Simulation summary

Task: estimate the DFT-r2SCAN result for monoclinic Rb$_{2}$CdZn$_{2}$O$_{4}$ [No. 12].
Answer: CBM effective mass 0.33 m₀